{"compound": "aqueous conversion of [Ta(O2)(OH)3(H2O)2] (distorted pentagonal bipyramidal, singlet, ligand bound by 2 O) to [Ta(O2)(OH)3(H2O)] (octahedral, singlet, ligand bound by 2 O)", "system": "balanced by liquid water; ligand, in any protonation state: peroxide", "method": "PBE0-D3(BJ)/SMD//B3LYP-D4 with no outer waters", "remark": "not checked against measurements", "standard Gibbs energy difference (products − reactants) at 25 °C [kJ/mol]": 6.0}
{"compound": "wurtzite aluminum nitride", "space_group": "P6₃mc", "system": "aluminum–nitrogen divacancy, charge -1, spin 1/2, about Cs symmetry, nucleus: Al with 4 N at 1.87 to 1.93 Å, 5.05 Å from the atom with the most spin, mean of 2 alike", "method": "HSE06 hybrid DFT", "²⁷Al nuclear quadrupole coupling constant (NQCC) [MHz]": 5.24, "asymmetry parameter η": 0.38, "integrated spin magnetization in the atom's Voronoi volume [electrons]": 0.004, "s-orbital spin population in the atom's PAW sphere [electrons]": 0.001, "p contribution to the site's PAW-sphere spin magnetisation [electrons]": 0.001, "Nd↑ − Nd↓ in the atom's PAW sphere [electrons]": 0.001}
{"compound": "(101) surface of α-cristobalite SiO₂ with a single-silanol density of 4.9 nm⁻²", "system": "surface O atom (bonded to Si, and to Si of the adsorbate; level with the adsorbate-free surface's top heavy atom) beside the adsorbed product of the step O-H* + SiH(NMe2)3 → O-SiH(NMe2)2* + HNMe2, coverage 0.61 per nm²", "method": "HSE06 ΔSCF on r²SCAN+rVV10 geometries", "remark": "its lab check passed, but had no case like this; the product may have lower forms", "O 1s XPS peak position on a binding-energy scale zeroed at the adsorbate-free surface's vacuum level and calibrated with one measured line [eV]": 537.78, "O 1s relative binding energy (substrate line set to zero) [eV]": -0.18}
{"compound": "dissociation of adsorbed Mo(cyclo[CCHCHCHCHCH])(CO)₃ into Mo(CO)₃* and cyclo[CCHCHCHCHCH]* on Mo(110)", "method": "rev-vdW-DF2", "dTS(Mo-C), breaking bond [angstrom]": 2.73, "magnitude of the imaginary vibrational wavenumber at the saddle point, slab kept rigid [cm^-1]": 146, "net charge on the adsorbate at the saddle point (Bader partitioning) [e]": -3.37, "ΔZPE‡ (forward) [eV]": -0.04}
{"compound": "reduced-density amorphous InGaZnO₄ (ρ = 4.75 g cm⁻³)", "system": "Zn atom (bonded to 4 O; to 3 O without the defect; 2.33 Å from the defect) at an O vacancy holding one H (charge +1; as H on metal; the missing O was bonded to 2 Ga and 1 Zn; nearest metals Ga at 1.7 Å, Ga at 1.9 Å, Zn at 2.3 Å, Ga at 3.6 Å and In at 3.8 Å)", "method": "LAK on r²SCAN geometries", "remark": "such values missed their lab check; a learned potential made the glass", "QCC C_Q for Zn-67 [MHz]": -31.5}
{"compound": "wurtzite GaN co-doped with Zn (16.7% of cation sites) and Zr (16.7% of cation sites)", "system": "stress-free, one quasi-random Ga32Zn8Zr8N48 cell", "method": "DFT-LDA", "remark": "not checked against measurements", "longitudinal acoustic velocity along c (open circuit) [km/s]": 6.95}
{"compound": "GaP", "space_group": "F-43m", "system": "slip by 1/2[1-10] on (111), in the shuffle set, under 2% compressive biaxial strain in the plane", "method": "PBEsol on r²SCAN geometries", "remark": "not checked against measurements", "unstable stacking energy, atoms relaxed laterally as well as along the fault normal [mJ/m²]": 1206}
{"compound": "amorphous In-Ga-Zn oxide (In:Ga:Zn = 1:1:2)", "system": "O atom (bonded to 1 In, 1 Ga and 2 Zn at 1.86 to 2.24 Å), defect-free, quenched sample 6", "method": "r2SCAN meta-GGA", "remark": "such values missed their lab check; a learned potential made the glass; the sign means little, as η is near 1", "C_Q(¹⁷O) [MHz]": 2.43, "electric field gradient asymmetry parameter": 0.96}
{"compound": "a-In-Zn-O (cation ratio In:Zn = 5:1)", "system": "O atom (bonded to 4 In; to 3 In without the defect; 2.70 Å from the defect) at an O vacancy (charge +2; the missing O was bonded to 4 In; nearest metals In at 2.1 Å, In at 2.2 Å, In at 2.4 Å, In at 2.8 Å and In at 3.6 Å)", "method": "r2SCAN meta-GGA", "remark": "not checked against measurements; a learned potential made the glass; without the cell's charged background, about 0.2 eV higher per unit of positive charge; with the core hole its sign may differ", "O 1s XPS binding energy shift (initial-state approximation) referenced to the mean of all O sites in the defect-free film [eV]": -0.26, "initial-state O 1s core-level binding energy shift relative to the same atom in the defect-free structure [eV]": 0.19}
{"compound": "pristine RuAl(110)", "system": "surface Al atom (bonded to 6 Ru and Al, and to O of the adsorbate; 0.2 Å above the adsorbate-free surface's top heavy atom) beside reacted RuO4 (split into O2Ru (on Al and Ru) and 2 × O (on Al and Ru)), coverage 1.00 per nm²", "method": "RPBE ΔSCF on r²SCAN+rVV10 geometries", "remark": "its lab check passed, but had no case like this; its calibration, in a metal, may not carry over; other products may be lower", "binding energy Eb of the aluminum 2p3/2 level with respect to the Fermi energy after calibration to one experimental line [eV]": 72.18}
{"compound": "atomic Cl adsorbed on Rh(111) precovered with 6.0 Cl per nm²", "system": "1.01 nm² cell", "method": "rev-vdW-DF2", "remark": "this method missed its lab check on clean surfaces", "Ead (negative = bound) [eV]": -3.02, "change in E_ads with respect to the pristine surface (positive = less strongly bound) [eV]": 0.58}
{"compound": "the gas-phase dissociative electron attachment e⁻ + AlCpH2 → AlH2⁻ + Cp", "method": "PBE0-D3(BJ)//ωB97X-D3(BJ)", "remark": "not checked against measurements", "minimum energy thermochemically required for the reaction at 0 K [eV]": 2.34}